Computed values

| crystal | space group | method | result | experiment |
|---|---|---|---|---|
| CsInBr4 | I41/a | GGA-PBE | density ρ 3.45 g/cm3; energy above the convex hull of competing phases 10 meV atom⁻¹; E_coh 2.64 eV per atom | - |
| Th₇Ru₃ intermetallic | P6₃mc | r²SCAN | formation enthalpy -0.42 eV per atom | formation enthalpy = -505.4 kJ/mol (hexagonal, 298 K) |
| CoPd₂ intermetallic | Immm | GGA-PBE | average volume per atom 14.1 Å³ per atom | - |
| VOF | Pmn2₁ | r²SCAN | spin polarisation of the current along its most favourable direction 0.0 %; maximum altermagnetic splitting ΔE_max 0.00 eV; average altermagnetic spin splitting 0.000 eV; energy gain of the most stable altermagnetic configuration over the lowest non-altermagnetic one -166.9 meV per magnetic atom | - |